Relaxed structures from a DFT study of atomic Al adsorbed on Ru(0001) precovered with 13.2 Al per nm²

They can include metastable forms and reference structures, such as a clean host or a free molecule. Learned potentials proposed many of the starting structures, and made any amorphous part.

A slab (Al22Ru100), relaxed in rev-vdW-DF2 with the first 50 atoms held:
122
Lattice="13.5531 0 0 -6.7765 11.7373 0 0 0 22.5" pbc="T T F"
Ru 0 1.565 6
Ru 2.711 1.565 6
Ru 5.421 1.565 6
Ru 8.132 1.565 6
Ru 10.842 1.565 6
Ru -1.355 3.912 6
Ru 1.355 3.912 6
Ru 4.066 3.912 6
Ru 6.777 3.912 6
Ru 9.487 3.912 6
Ru -2.711 6.26 6
Ru 0 6.26 6
Ru 2.711 6.26 6
Ru 5.421 6.26 6
Ru 8.132 6.26 6
Ru -4.066 8.607 6
Ru -1.355 8.607 6
Ru 1.355 8.607 6
Ru 4.066 8.607 6
Ru 6.776 8.607 6
Ru -5.421 10.955 6
Ru -2.711 10.955 6
Ru 0 10.955 6
Ru 2.711 10.955 6
Ru 5.421 10.955 6
Ru 1.355 0.782 8.138
Ru 4.066 0.782 8.138
Ru 6.777 0.782 8.138
Ru 9.487 0.782 8.138
Ru 12.198 0.782 8.138
Ru 0 3.13 8.138
Ru 2.711 3.13 8.138
Ru 5.421 3.13 8.138
Ru 8.132 3.13 8.138
Ru 10.843 3.13 8.138
Ru -1.355 5.477 8.138
Ru 1.355 5.477 8.138
Ru 4.066 5.477 8.138
Ru 6.777 5.477 8.138
Ru 9.487 5.477 8.138
Ru -2.711 7.825 8.138
Ru 0 7.825 8.138
Ru 2.711 7.825 8.138
Ru 5.421 7.825 8.138
Ru 8.132 7.825 8.138
Ru -4.066 10.172 8.138
Ru -1.355 10.172 8.138
Ru 1.355 10.172 8.138
Ru 4.066 10.172 8.138
Ru 6.777 10.172 8.138
Ru 2.714 1.563 10.248
Ru 5.423 1.561 10.243
Ru 8.13 1.561 10.241
Ru 10.84 1.563 10.248
Ru -1.355 3.916 10.248
Ru 1.356 3.915 10.247
Ru 4.065 3.912 10.231
Ru 6.777 3.915 10.239
Ru 9.488 3.912 10.23
Ru -2.708 6.264 10.241
Ru 2.709 6.264 10.242
Ru 5.424 6.258 10.238
Ru 8.13 6.259 10.239
Ru -4.061 8.608 10.242
Ru 4.062 8.607 10.242
Ru 6.776 8.608 10.23
Ru -5.418 10.953 10.248
Ru 5.419 10.952 10.247
Ru 0 1.565 10.252
Ru 0.001 6.258 10.251
Ru -1.357 8.606 10.252
Ru 1.358 8.606 10.253
Ru -2.711 10.955 10.251
Ru 0.001 10.957 10.252
Ru 2.713 10.955 10.251
Ru 5.422 3.149 12.342
Ru 8.139 3.149 12.342
Ru 4.088 5.462 12.343
Ru 9.475 5.462 12.342
Ru 5.446 7.814 12.342
Ru 8.115 7.816 12.341
Ru 1.361 0.779 12.382
Ru 4.077 0.797 12.4
Ru 6.78 0.801 12.412
Ru 9.484 0.797 12.401
Ru 12.198 0.778 12.38
Ru 0.004 3.131 12.38
Ru 2.726 3.135 12.364
Ru 10.835 3.134 12.363
Ru -1.369 5.473 12.4
Ru 1.379 5.473 12.4
Ru 6.781 5.475 12.424
Ru -2.724 7.813 12.412
Ru 0.005 7.822 12.403
Ru 2.733 7.812 12.413
Ru -4.073 10.155 12.401
Ru -1.351 10.17 12.402
Ru 1.359 10.169 12.403
Ru 4.082 10.154 12.401
Ru 6.78 10.156 12.364
Al -0.002 1.566 14.485
Al 2.725 1.625 14.489
Al 10.826 1.625 14.488
Al 5.414 1.81 14.488
Al 8.135 1.81 14.486
Al -1.417 3.896 14.487
Al 1.414 3.896 14.488
Al 5.291 4.615 14.459
Al 8.272 4.615 14.459
Al -2.918 6.136 14.487
Al 2.922 6.131 14.487
Al 0.002 6.225 14.492
Al 6.782 7.196 14.459
Al -4.279 8.49 14.487
Al 4.282 8.487 14.486
Al -1.414 8.574 14.495
Al 1.417 8.571 14.495
Al -5.467 10.91 14.489
Al 5.465 10.911 14.489
Al -2.74 10.972 14.495
Al -0.001 11.024 14.495
Al 2.742 10.971 14.492

A slab (Al22Ru100), relaxed in rev-vdW-DF2 with the first 50 atoms held:
122
Lattice="13.5531 0 0 -6.7765 11.7373 0 0 0 22.5" pbc="T T F"
Ru 0 1.565 6
Ru 2.711 1.565 6
Ru 5.421 1.565 6
Ru 8.132 1.565 6
Ru 10.842 1.565 6
Ru -1.355 3.912 6
Ru 1.355 3.912 6
Ru 4.066 3.912 6
Ru 6.777 3.912 6
Ru 9.487 3.912 6
Ru -2.711 6.26 6
Ru 0 6.26 6
Ru 2.711 6.26 6
Ru 5.421 6.26 6
Ru 8.132 6.26 6
Ru -4.066 8.607 6
Ru -1.355 8.607 6
Ru 1.355 8.607 6
Ru 4.066 8.607 6
Ru 6.776 8.607 6
Ru -5.421 10.955 6
Ru -2.711 10.955 6
Ru 0 10.955 6
Ru 2.711 10.955 6
Ru 5.421 10.955 6
Ru 1.355 0.782 8.138
Ru 4.066 0.782 8.138
Ru 6.777 0.782 8.138
Ru 9.487 0.782 8.138
Ru 12.198 0.782 8.138
Ru 0 3.13 8.138
Ru 2.711 3.13 8.138
Ru 5.421 3.13 8.138
Ru 8.132 3.13 8.138
Ru 10.843 3.13 8.138
Ru -1.355 5.477 8.138
Ru 1.355 5.477 8.138
Ru 4.066 5.477 8.138
Ru 6.777 5.477 8.138
Ru 9.487 5.477 8.138
Ru -2.711 7.825 8.138
Ru 0 7.825 8.138
Ru 2.711 7.825 8.138
Ru 5.421 7.825 8.138
Ru 8.132 7.825 8.138
Ru -4.066 10.172 8.138
Ru -1.355 10.172 8.138
Ru 1.355 10.172 8.138
Ru 4.066 10.172 8.138
Ru 6.777 10.172 8.138
Ru 2.713 1.564 10.25
Ru -1.358 3.909 10.247
Ru 1.355 3.915 10.245
Ru 4.071 3.913 10.242
Ru 9.488 3.919 10.236
Ru -0.003 6.257 10.247
Ru 2.711 6.259 10.247
Ru 5.425 6.258 10.249
Ru 8.137 6.258 10.246
Ru -4.061 8.605 10.235
Ru -1.356 8.608 10.247
Ru 1.356 8.61 10.242
Ru 4.068 8.61 10.249
Ru 6.77 8.603 10.228
Ru -5.419 10.962 10.228
Ru -2.71 10.957 10.237
Ru -0.002 10.954 10.245
Ru 2.715 10.956 10.246
Ru 5.418 10.957 10.236
Ru 0 1.563 10.255
Ru 5.419 1.563 10.254
Ru 8.131 1.562 10.252
Ru 10.848 1.561 10.254
Ru 6.778 3.915 10.25
Ru -2.718 6.258 10.256
Ru 8.132 7.856 12.339
Ru -4.09 10.156 12.34
Ru 6.809 10.156 12.335
Ru 1.36 0.769 12.365
Ru 4.061 0.769 12.404
Ru 6.782 0.783 12.397
Ru 9.493 0.792 12.407
Ru 12.214 0.766 12.404
Ru 0.002 3.124 12.383
Ru 2.717 3.123 12.382
Ru 5.436 3.131 12.386
Ru 8.154 3.137 12.365
Ru 10.827 3.134 12.369
Ru -1.368 5.473 12.389
Ru 1.358 5.478 12.383
Ru 4.078 5.482 12.385
Ru 6.798 5.49 12.408
Ru 9.481 5.468 12.408
Ru -2.72 7.825 12.362
Ru 0 7.826 12.382
Ru 2.721 7.827 12.388
Ru 5.436 7.829 12.361
Ru -1.371 10.165 12.398
Ru 1.36 10.172 12.386
Ru 4.089 10.165 12.402
Al 8.129 9.384 14.437
Al 0.048 1.514 14.494
Al 2.668 1.509 14.495
Al 5.4 1.564 14.495
Al 10.876 1.606 14.485
Al 8.164 1.658 14.494
Al -1.457 3.903 14.474
Al 1.34 3.901 14.48
Al 4.106 3.916 14.481
Al 6.944 3.984 14.479
Al -2.793 6.286 14.499
Al -0.04 6.255 14.492
Al 2.726 6.26 14.493
Al 5.491 6.333 14.499
Al 8.187 6.548 14.484
Al -1.46 8.583 14.488
Al 1.348 8.614 14.489
Al 4.166 8.602 14.499
Al -2.962 10.814 14.483
Al 5.675 10.831 14.477
Al -0.045 10.945 14.484
Al 2.764 10.955 14.491

A slab (Al22Ru100), relaxed in rev-vdW-DF2 with the first 50 atoms held:
122
Lattice="13.5531 0 0 -6.7765 11.7373 0 0 0 22.5" pbc="T T F"
Ru 0 1.565 6
Ru 2.711 1.565 6
Ru 5.421 1.565 6
Ru 8.132 1.565 6
Ru 10.842 1.565 6
Ru -1.355 3.912 6
Ru 1.355 3.912 6
Ru 4.066 3.912 6
Ru 6.777 3.912 6
Ru 9.487 3.912 6
Ru -2.711 6.26 6
Ru 0 6.26 6
Ru 2.711 6.26 6
Ru 5.421 6.26 6
Ru 8.132 6.26 6
Ru -4.066 8.607 6
Ru -1.355 8.607 6
Ru 1.355 8.607 6
Ru 4.066 8.607 6
Ru 6.776 8.607 6
Ru -5.421 10.955 6
Ru -2.711 10.955 6
Ru 0 10.955 6
Ru 2.711 10.955 6
Ru 5.421 10.955 6
Ru 1.355 0.782 8.138
Ru 4.066 0.782 8.138
Ru 6.777 0.782 8.138
Ru 9.487 0.782 8.138
Ru 12.198 0.782 8.138
Ru 0 3.13 8.138
Ru 2.711 3.13 8.138
Ru 5.421 3.13 8.138
Ru 8.132 3.13 8.138
Ru 10.843 3.13 8.138
Ru -1.355 5.477 8.138
Ru 1.355 5.477 8.138
Ru 4.066 5.477 8.138
Ru 6.777 5.477 8.138
Ru 9.487 5.477 8.138
Ru -2.711 7.825 8.138
Ru 0 7.825 8.138
Ru 2.711 7.825 8.138
Ru 5.421 7.825 8.138
Ru 8.132 7.825 8.138
Ru -4.066 10.172 8.138
Ru -1.355 10.172 8.138
Ru 1.355 10.172 8.138
Ru 4.066 10.172 8.138
Ru 6.777 10.172 8.138
Ru 2.713 1.563 10.245
Ru 5.421 1.565 10.247
Ru 8.135 1.564 10.248
Ru 10.842 1.559 10.236
Ru -1.349 3.91 10.229
Ru 1.355 3.915 10.25
Ru 4.069 3.916 10.242
Ru 6.778 3.917 10.248
Ru 9.48 3.909 10.227
Ru -2.71 6.265 10.234
Ru 0.002 6.261 10.237
Ru 8.133 6.264 10.247
Ru -1.356 8.608 10.248
Ru 1.355 8.606 10.245
Ru 6.783 8.605 10.236
Ru -5.426 10.953 10.246
Ru -2.714 10.953 10.247
Ru 0.003 10.952 10.243
Ru 2.715 10.956 10.246
Ru -0.002 1.565 10.255
Ru 2.708 6.259 10.253
Ru 5.425 6.259 10.251
Ru -4.07 8.603 10.257
Ru 4.064 8.606 10.252
Ru 5.423 10.959 10.253
Ru 10.847 3.158 12.335
Ru -1.377 5.46 12.34
Ru 9.519 5.456 12.339
Ru 1.355 0.78 12.383
Ru 4.072 0.779 12.383
Ru 6.787 0.785 12.389
Ru 9.496 0.799 12.402
Ru 12.196 0.797 12.403
Ru -0.006 3.134 12.364
Ru 2.713 3.132 12.381
Ru 5.435 3.131 12.385
Ru 8.146 3.134 12.36
Ru 1.345 5.475 12.403
Ru 4.078 5.483 12.386
Ru 6.803 5.482 12.408
Ru -2.711 7.811 12.363
Ru -0.01 7.808 12.399
Ru 2.718 7.823 12.396
Ru 5.443 7.835 12.366
Ru 8.126 7.816 12.409
Ru -4.072 10.156 12.39
Ru -1.351 10.164 12.383
Ru 1.362 10.17 12.387
Ru 4.081 10.165 12.408
Ru 6.776 10.15 12.369
Al 10.838 4.692 14.436
Al -0.021 1.633 14.494
Al 2.692 1.559 14.481
Al 5.429 1.579 14.494
Al 8.178 1.654 14.499
Al 10.864 1.843 14.478
Al 1.285 3.904 14.493
Al 4.09 3.946 14.48
Al 6.877 3.935 14.499
Al -0.246 6.113 14.483
Al 2.699 6.242 14.494
Al 8.412 6.161 14.483
Al 5.57 6.369 14.478
Al -4.084 8.524 14.499
Al -1.43 8.53 14.489
Al 1.325 8.573 14.484
Al 4.162 8.587 14.494
Al -5.48 10.872 14.475
Al -2.735 10.923 14.493
Al 0.001 10.945 14.49
Al 2.738 10.998 14.492
Al 5.474 10.962 14.485

A slab (Al21Ru100), relaxed in rev-vdW-DF2 with the first 50 atoms held:
121
Lattice="13.5531 0 0 -6.7765 11.7373 0 0 0 22.5" pbc="T T F"
Ru 0 1.565 6
Ru 2.711 1.565 6
Ru 5.421 1.565 6
Ru 8.132 1.565 6
Ru 10.842 1.565 6
Ru -1.355 3.912 6
Ru 1.355 3.912 6
Ru 4.066 3.912 6
Ru 6.777 3.912 6
Ru 9.487 3.912 6
Ru -2.711 6.26 6
Ru 0 6.26 6
Ru 2.711 6.26 6
Ru 5.421 6.26 6
Ru 8.132 6.26 6
Ru -4.066 8.607 6
Ru -1.355 8.607 6
Ru 1.355 8.607 6
Ru 4.066 8.607 6
Ru 6.776 8.607 6
Ru -5.421 10.955 6
Ru -2.711 10.955 6
Ru 0 10.955 6
Ru 2.711 10.955 6
Ru 5.421 10.955 6
Ru 1.355 0.782 8.138
Ru 4.066 0.782 8.138
Ru 6.777 0.782 8.138
Ru 9.487 0.782 8.138
Ru 12.198 0.782 8.138
Ru 0 3.13 8.138
Ru 2.711 3.13 8.138
Ru 5.421 3.13 8.138
Ru 8.132 3.13 8.138
Ru 10.843 3.13 8.138
Ru -1.355 5.477 8.138
Ru 1.355 5.477 8.138
Ru 4.066 5.477 8.138
Ru 6.777 5.477 8.138
Ru 9.487 5.477 8.138
Ru -2.711 7.825 8.138
Ru 0 7.825 8.138
Ru 2.711 7.825 8.138
Ru 5.421 7.825 8.138
Ru 8.132 7.825 8.138
Ru -4.066 10.172 8.138
Ru -1.355 10.172 8.138
Ru 1.355 10.172 8.138
Ru 4.066 10.172 8.138
Ru 6.777 10.172 8.138
Ru 5.423 1.56 10.241
Ru 8.131 1.561 10.247
Ru 10.842 1.561 10.249
Ru -1.357 3.916 10.246
Ru 4.064 3.91 10.23
Ru 6.781 3.913 10.24
Ru 9.485 3.917 10.233
Ru -2.709 6.259 10.237
Ru 2.709 6.263 10.241
Ru 5.425 6.262 10.241
Ru -4.065 8.608 10.238
Ru -1.349 8.611 10.248
Ru 4.063 8.607 10.247
Ru 6.78 8.602 10.233
Ru -5.419 10.951 10.245
Ru 5.419 10.954 10.248
Ru -0.003 1.562 10.253
Ru 2.712 1.564 10.254
Ru 1.358 3.913 10.253
Ru 0.006 6.259 10.256
Ru 8.135 6.26 10.267
Ru 1.357 8.605 10.253
Ru -2.708 10.958 10.255
Ru -0.001 10.955 10.253
Ru 2.712 10.954 10.251
Ru 5.418 3.149 12.34
Ru 8.138 3.146 12.346
Ru 4.085 5.46 12.339
Ru -2.726 7.813 12.35
Ru 5.444 7.815 12.347
Ru 1.357 0.77 12.376
Ru 4.072 0.79 12.4
Ru 6.779 0.8 12.409
Ru 9.483 0.795 12.402
Ru 12.195 0.776 12.38
Ru -0.007 3.131 12.376
Ru 2.722 3.132 12.369
Ru 10.832 3.139 12.361
Ru -1.364 5.481 12.366
Ru 1.371 5.473 12.398
Ru 6.769 5.469 12.403
Ru 9.504 5.475 12.385
Ru -0.008 7.819 12.41
Ru 2.732 7.812 12.407
Ru 8.143 7.834 12.384
Ru -4.065 10.155 12.365
Ru -1.362 10.162 12.41
Ru 1.358 10.169 12.401
Ru 4.08 10.154 12.403
Ru 6.783 10.151 12.362
Al 5.286 4.613 14.449
Al -0.006 1.563 14.468
Al 2.687 1.591 14.478
Al 10.829 1.651 14.489
Al 5.383 1.792 14.48
Al 8.11 1.792 14.487
Al 1.368 3.879 14.475
Al -1.567 4.035 14.46
Al 8.255 4.615 14.456
Al 2.891 6.116 14.476
Al -0.055 6.206 14.494
Al -4.001 7.075 14.45
Al 6.772 7.182 14.459
Al -1.553 8.493 14.489
Al 4.255 8.475 14.485
Al 1.378 8.558 14.486
Al -5.421 10.706 14.46
Al -2.786 10.929 14.496
Al 5.49 10.901 14.488
Al -0.035 10.995 14.487
Al 2.728 10.964 14.492
